DFT results

Q: What does ωB97M-V//ωB97X-D3(BJ) give for the gas-phase dissociation GaH(OtBu)⁻ → GaH + OtBu⁻ (remark: not checked against measurements)?
A: The dissociation energy at 0 K is 2.11 eV.

Task: estimate the ωB97M-V//ωB97X-D3(BJ) result for the gas-phase dissociation GeMe3(OPh)⁻ → GeMe2(OPh) + CH3⁻ (remark: not checked against measurements; the ion is at best metastable).
Answer: dissociation energy at 0 K 2.74 eV

Q: What does ωB97M-V/SMD//B3LYP-D4 give for Si–O bond cleavage in SiF3-OSiH3 (a cluster model of SiO2) by OH⁻ in aqueous solution (3 extra explicit H2O, [etchant] = 1 M, associative pathway) (remark: this method missed its lab check)?
A: The electronic energy of the fourth transition state relative to the separated reactants (Si-O breaks) is -114.5 kJ/mol and the electronic energy of the product complex relative to the separated reactants is -146.1 kJ/mol.

Task: estimate the LAK + Boltzmann transport with a constant mean free path result for B2 Li2 Rh3 [#55] (r²SCAN geometry, c < a < b setting) (remark: not checked against measurements).
Answer: transverse orbital magnetoresistance Δρ/ρ (averaged over three axes, with field times mean free path at 100 T nm) 1.3 %, transverse orbital magnetoresistance Δρ/ρ (averaged over three axes, with field times mean free path at 1000 T nm) 34 %, longitudinal orbital magnetoresistance Δρ/ρ (averaged over three axes, with field times mean free path at 100 T nm) 0.35 % and longitudinal orbital magnetoresistance Δρ/ρ (averaged over three axes, with field times mean free path at 1000 T nm) 8.6 %